First-principles data

DFT-r2SCAN run on LuSc(BO3)2 (R-3) finished: average atomic basin volume of lutetium from Bader analysis = 11.8 Å^3, average atomic basin volume of scandium from Bader analysis = 8.4 Å^3, average atomic basin volume of boron from Bader analysis = 1.5 Å^3, average atomic basin volume of oxygen from Bader analysis = 13.8 Å^3
DFT-r2SCAN run on La2Rh4Ge3Si (P-4m2) finished: average Bader charge of La = 1.60 e, average Bader charge of Rh = -0.88 e, average Bader charge of Ge = 0.01 e, average Bader charge of Si = 0.29 e
DFT-r2SCAN run on V2RhS4 (C2/m) finished: elastic tensor component C11 = 180 GPa, elastic tensor component C12 = 60.4 GPa, elastic tensor component C13 = 49.7 GPa, elastic tensor component C22 = 159 GPa, elastic tensor component C23 = 54.4 GPa, elastic tensor component C33 = 187 GPa
DFT-r2SCAN run on CrP2 (C2/m) finished: average atomic basin volume of chromium from Bader analysis = 8.8 Å^3, average atomic basin volume of phosphorus from Bader analysis = 14.4 Å^3
DFT-r2SCAN run on Fe4MgSc (F-43m) finished: average Bader charge of Sc = 1.45 e, average Bader charge of Mg = 1.53 e, average Bader charge of Fe = -0.75 e
DFT-r2SCAN run on ScZnAgF6 (P-31c) finished: ratio of bulk to shear moduli (K/G) = 3.46, compressional wave velocity = 4.07 km/s, sound velocity v_T (shear mode) = 1.86 km/s, average acoustic velocity = 2.10 km/s, Debye temperature = 257 K, κ_min = 0.74 W/(m K)
r2SCAN+rVV10 run on PdBa3As (P21/c) finished: V_zz at the As nucleus = 2.33 ×10²¹ V/m², As quadrupolar asymmetry parameter η_Q = 0.74, size of the As NMR quadrupolar coupling C_Q = 17.5 MHz, highest As NQR frequency = 9.53 MHz
DFT-r2SCAN run on BaZnC2N4 (Pbca) finished: electron m* (∥ b) = 0.96 mₑ, m_e*[100] = 1.2 mₑ, electron m* (∥ c) = 1.2 mₑ
r2SCAN+rVV10 run on LuCl3 (C2/m) finished: electron effective mass m* = 1.20 mₑ
DFT-r2SCAN run on Bi2RuO6 (P42/mnm) finished: absolute local spin moment on Ru including SOC = 1.15 μB
r2SCAN+U run on MnZnGeO4 (Pnma) finished: electron m* (∥ c) = 0.31 mₑ, electron m* (∥ b) = 0.34 mₑ, m_e*[100] = 0.37 mₑ
DFT-r2SCAN run on Ag3SiCl2F6 (C2/m) finished: m(Cl) = 0.12 μB